{"compound": "ordered Zr0.75Ti0.25N", "space_group": "R-3m, #166", "system": "-3% biaxial strain in the (0001) plane", "method": "LAK", "DOS within ~0.2 eV of E_F [states/eV per atom]": 0.330, "strain energy [meV/atom]": 31.72, "mean biaxial stress (tension positive) [GPa]": -14.84}
{"compound": "t-ZrO2", "method": "r2SCAN+rVV10", "remark": "doubtful: it includes the strain energy of another functional's geometry", "energy relative to the fluorite phase [meV/atom]": -24.62}
{"compound": "ZrTiNb2N4", "space_group": "R3m", "system": "+2% biaxial strain in the (0001) plane", "method": "r²SCAN", "cell length a [Å]": 3.188, "length of lattice vector c [Å]": 30.00, "density [g/cc]": 7.187, "mean distance to the closest neighbouring atom [Å]": 2.206, "smallest first-neighbour distance of zirconium [Å]": 2.253, "maximum distance from Zr to its first-shell neighbors [Å]": 2.274}
{"compound": "Ru3Rh2NiAl6", "space_group": "Immm, #71", "system": "+4.5% shear strain between [001] and [100]", "method": "SevenNet-l3i5 (machine-learned potential)", "strain energy [meV/atom]": 5.300, "shearing stress (τ) [GPa]": 2.829}
{"compound": "TaW3S6Te2", "space_group": "P-6m2", "system": "-1.5% biaxial strain in the (0001) plane", "method": "PBE+D3(BJ)", "cell length a [Å]": 3.213, "length of lattice vector c [Å]": 25.11, "density [g/cc]": 8.729, "mean distance to the closest neighbouring atom [Å]": 2.496, "smallest first-neighbour distance of sulfur [Å]": 2.420, "maximum distance from S to its first-shell neighbors [Å]": 2.448}
{"compound": "Cu4GaVO8", "space_group": "I-4m2, #119", "method": "LDA", "DOS within ~0.4 eV of E_F [states/eV per atom]": 0.504, "degree of spin polarisation around E_F [%]": -11.41, "maximum local spin moment [μ_B]": 0.270}
{"compound": "Ga4SnSiO10", "space_group": "Amm2", "method": "GGA-PBEsol", "electron effective mass [m_0]": 0.29}
{"compound": "GaAlBN3", "space_group": "P3m1, #156", "method": "LAK", "calculated band gap E_g [eV]": 3.83}